Formula & Case & Functional & Bond length from Mg to the ligand's sulfuryl O [Å] & Shortest bond distance between magnesium and an aqua ligand [angstrom] & Longest Mg–O(H2O) bond [angstrom] \\
\hline
aqueous [Mg(SO$_{4}$)(H$_{2}$O)$_{5}$] complex & octahedral, singlet, ligand bound by 1 sulfuryl O; ligand, in any protonation state: sulfate & B3LYP-D4/C-PCM with no outer waters & 2.045 & 2.091 & 2.107 \\